DFT results

| formula | case | method | remark | ΔE_onset (O K-edge XAS, relative to the same atom without the defect) [eV] | O K-edge absorption centroid shift relative to the same atom without the defect [eV] |
|---|---|---|---|---|---|
| non-crystalline In-Ga oxide of metal composition In:Ga = 3:1 | O atom (of a hydroxyl; neighbours In at 2.18 Å (which has 6 O), In at 2.20 Å (5 O), In at 2.33 Å (6 O); H at 0.971 Å; 0.97 Å from the defect) at interstitial H (charge +1; as a hydroxyl; nearest metals In at 2.7 Å, In at 2.7 Å, In at 2.8 Å, Ga at 3.1 Å and In at 3.5 Å) | r2SCAN with a full core hole | such values missed their lab check; a learned potential made the glass | 2.40 | 0.86 |
| non-crystalline In2O3 | O atom (neighbours In at 2.04 Å (which has 4 O), In at 2.07 Å (5 O), In at 2.13 Å (5 O); 2.83 Å from the defect) at an O vacancy (charge +2; the missing O was bonded to 3 In; nearest metals In at 2.3 Å, In at 2.4 Å, In at 3.3 Å, In at 3.4 Å and In at 4.0 Å) | r2SCAN with half a core hole | such values missed their lab check; a learned potential made the glass; includes a lasting rearrangement of the glass | 0.31 | -0.22 |
| low-density a-InGaZnO4 model with ρ = 4.75 g·cm⁻³ | O atom (neighbours Zn at 1.91 Å (which has 3 O), In at 2.10 Å (5 O), In at 2.10 Å (4 O); 2.87 Å from the defect) at an O vacancy (charge 0; the missing O was bonded to 2 In, 1 Ga and 1 Zn; nearest metals Zn at 1.8 Å, Ga at 1.9 Å, In at 2.6 Å, In at 2.6 Å and Ga at 3.3 Å) | r2SCAN with a full core hole | such values missed their lab check; a learned potential made the glass | -0.11 | 0.11 |
| non-crystalline In-Ga oxide of metal composition In:Ga = 1:2 | O atom (of a hydroxyl; neighbours Ga at 1.95 Å (which has 5 O), Ga at 2.06 Å (5 O), In at 2.39 Å (6 O); H at 0.973 Å; 0.97 Å from the defect) at interstitial H (charge +1; as a hydroxyl; nearest metals Ga at 2.3 Å, Ga at 2.4 Å, In at 2.8 Å, Ga at 3.0 Å and Ga at 3.0 Å) | r2SCAN with half a core hole | such values missed their lab check; a learned potential made the glass | 1.98 | 0.92 |
| non-crystalline In-Zn oxide of metal composition In:Zn = 1:2 | O atom (neighbours Zn at 1.97 Å (which has 4 O), Zn at 2.07 Å (5 O), In at 2.08 Å (5 O), In at 2.29 Å (5 O); 2.93 Å from the defect) at an O vacancy (charge 0; the missing O was bonded to 1 In and 3 Zn; nearest metals Zn at 1.7 Å, Zn at 1.8 Å, In at 2.2 Å, Zn at 2.7 Å and In at 3.0 Å) | LAK with a full core hole on r2SCAN geometries | such values missed their lab check; a learned potential made the glass; it may ionize in a larger cell; includes a lasting rearrangement of the glass | -0.18 | 0.16 |
| amorphous In-Ga-Zn-O (In:Ga:Zn = 2:1:2) | O atom (neighbours Zn at 1.97 Å (which has 4 O), In at 2.05 Å (4 O), In at 2.17 Å (6 O), Zn at 2.44 Å (5 O); 2.22 Å from the defect) at an O vacancy (charge +2; the missing O was bonded to 2 In, 1 Ga and 1 Zn; nearest metals Zn at 2.0 Å, Ga at 2.5 Å, In at 2.6 Å, In at 2.7 Å and Ga at 2.8 Å) | r2SCAN with half a core hole | such values missed their lab check; a learned potential made the glass | -0.32 | -0.47 |
| non-crystalline In-Zn oxide of metal composition In:Zn = 1:1 | O atom (of a hydroxyl; neighbours In at 2.19 Å (which has 5 O), In at 2.27 Å (6 O), In at 2.29 Å (6 O); H at 0.987 Å; 0.99 Å from the defect) at interstitial H (charge +1; as a hydroxyl; nearest metals In at 2.6 Å, In at 2.7 Å, In at 2.8 Å, Zn at 3.0 Å and In at 3.1 Å) | r2SCAN with half a core hole | such values missed their lab check; a learned potential made the glass | 2.12 | 1.76 |
| amorphous Ga-Zn oxide (Ga:Zn = 2:1) | O atom (neighbours Ga at 1.88 Å (which has 4 O), Ga at 1.91 Å (4 O), Zn at 1.93 Å (3 O); 2.98 Å from the defect) at an O vacancy (charge +2; the missing O was bonded to 2 Ga and 1 Zn; nearest metals Zn at 2.6 Å, Zn at 3.0 Å, Ga at 3.1 Å, Ga at 3.2 Å and Ga at 3.6 Å) | LAK with a full core hole on r2SCAN geometries | such values missed their lab check; a learned potential made the glass | 0.32 | -0.03 |
| non-crystalline Ga-Zn oxide of metal composition Ga:Zn = 1:1 | O atom (neighbours Ga at 1.81 Å (which has 4 O), Zn at 1.87 Å (4 O), Zn at 2.07 Å (5 O); 2.63 Å from the defect) at an O vacancy (charge +2; the missing O was bonded to 2 Ga and 2 Zn; nearest metals Ga at 2.2 Å, Zn at 2.4 Å, Zn at 2.5 Å, Ga at 2.6 Å and Ga at 3.2 Å) | r2SCAN with a full core hole | such values missed their lab check; a learned potential made the glass | -0.58 | -0.26 |
| amorphous In-Ga-Zn-O (In:Ga:Zn = 2:1:1) | O atom (neighbours Zn at 1.87 Å (which has 4 O), Ga at 1.95 Å (5 O), Zn at 2.07 Å (4 O), In at 2.28 Å (5 O); 2.17 Å from the defect) at an O vacancy (charge +2; the missing O was bonded to 1 In, 1 Ga and 2 Zn; nearest metals Zn at 1.9 Å, Ga at 2.0 Å, In at 2.0 Å, Zn at 2.7 Å and Zn at 3.7 Å) | LAK with a full core hole on r2SCAN geometries | such values missed their lab check; a learned potential made the glass; includes a lasting rearrangement of the glass | -0.96 | -0.23 |
| non-crystalline In-Ga oxide of metal composition In:Ga = 2:1 | O atom (neighbours In at 2.03 Å (which has 4 O), In at 2.04 Å (4 O), In at 2.12 Å (6 O); 1.82 Å from the defect) at an O vacancy (charge +2; the missing O was bonded to 3 In and 1 Ga; nearest metals In at 2.3 Å, Ga at 2.4 Å, In at 2.5 Å, In at 3.2 Å and Ga at 3.5 Å) | r2SCAN with half a core hole | such values missed their lab check; a learned potential made the glass | 0.37 | -0.08 |
| amorphous In-Ga-Zn-O (In:Ga:Zn = 1:3:6) | O atom (neighbours Zn at 1.95 Å (which has 4 O), Zn at 1.96 Å (4 O), Zn at 2.01 Å (4 O), Zn at 2.11 Å (4 O); 2.0 Å from the defect) at an O vacancy (charge +2; the missing O was bonded to 1 Ga and 3 Zn; nearest metals Zn at 2.0 Å, Zn at 2.1 Å, Zn at 2.1 Å, Ga at 2.5 Å and Zn at 3.2 Å) | LAK with a full core hole on r2SCAN geometries | such values missed their lab check; a learned potential made the glass | 0.12 | -0.16 |
| amorphous In-Ga-Zn oxide (In:Ga:Zn = 4:1:1) | O atom (neighbours In at 2.07 Å (which has 5 O), In at 2.14 Å (4 O), In at 2.20 Å (6 O); 2.36 Å from the defect) at an O vacancy (charge +2; the missing O was bonded to 4 In; nearest metals In at 2.2 Å, In at 2.5 Å, In at 2.5 Å, In at 2.6 Å and In at 3.1 Å) | r2SCAN with half a core hole | such values missed their lab check; a learned potential made the glass | -0.37 | 0.07 |
| amorphous In-Ga-Zn-O (In:Ga:Zn = 1:2:1) | O atom (neighbours Ga at 1.85 Å (which has 4 O), Zn at 1.92 Å (4 O), In at 2.06 Å (4 O); 3.03 Å from the defect) at an O vacancy (charge 0; the missing O was bonded to 1 In, 1 Ga and 1 Zn; nearest metals Ga at 1.7 Å, Zn at 1.7 Å, In at 2.9 Å, Ga at 3.1 Å and Ga at 3.2 Å) | r2SCAN with half a core hole | such values missed their lab check; a learned potential made the glass; includes a lasting rearrangement of the glass | -0.32 | -0.09 |
| amorphous In-Ga-Zn-O (In:Ga:Zn = 2:1:3) | O atom (neighbours Zn at 2.04 Å (which has 5 O), In at 2.07 Å (4 O), In at 2.12 Å (5 O), Zn at 2.14 Å (5 O); 2.73 Å from the defect) at an O vacancy (charge 0; the missing O was bonded to 2 In and 1 Zn; nearest metals In at 1.7 Å, In at 2.2 Å, Zn at 2.4 Å, In at 3.0 Å and In at 3.1 Å) | LAK with a full core hole on r2SCAN geometries | such values missed their lab check; a learned potential made the glass | -0.55 | 0.04 |
| non-crystalline Ga-Zn oxide of metal composition Ga:Zn = 5:1 | O atom (of a hydroxyl; neighbours Ga at 2.08 Å (which has 5 O), Ga at 2.10 Å (5 O), Ga at 2.14 Å (5 O); H at 0.970 Å; 0.97 Å from the defect) at interstitial H (charge +1; as a hydroxyl; nearest metals Ga at 2.5 Å, Ga at 2.5 Å, Zn at 2.5 Å, Zn at 2.5 Å and Ga at 2.6 Å) | LAK with a full core hole on r2SCAN geometries | such values missed their lab check; a learned potential made the glass; includes a lasting rearrangement of the glass | 1.75 | 0.90 |
| non-crystalline In-Ga oxide of metal composition In:Ga = 1:5 | O atom (neighbours Ga at 1.77 Å (which has 4 O), Ga at 1.80 Å (4 O); 2.2 Å from the defect) at an O vacancy (charge +2; the missing O was bonded to 1 In and 2 Ga; nearest metals Ga at 2.0 Å, In at 2.4 Å, Ga at 2.5 Å, Ga at 3.4 Å and Ga at 3.7 Å) | r2SCAN with half a core hole | such values missed their lab check; a learned potential made the glass; the structure isn't a minimum in HSE06; includes a lasting rearrangement of the glass | -1.81 | -0.66 |
| non-crystalline In-Zn oxide of metal composition In:Zn = 1:3 | O atom (neighbours Zn at 1.97 Å (which has 4 O), Zn at 2.00 Å (4 O), Zn at 2.03 Å (4 O), Zn at 2.15 Å (4 O); 2.53 Å from the defect) at an O vacancy (charge +2; the missing O was bonded to 4 Zn; nearest metals Zn at 2.2 Å, Zn at 2.4 Å, Zn at 2.5 Å, Zn at 2.8 Å and Zn at 3.5 Å) | LAK with a full core hole on r2SCAN geometries | such values missed their lab check; a learned potential made the glass | 0.01 | -0.04 |